compound & space group & system & functional & substitutional energy [eV] \\
\hline
Cu2C3S3 & P-1, no. 2 & Ag substitutional on Cu (site 3 of 3), substitution level 1/8 & SevenNet-0 (machine-learned potential) & 0.41 \\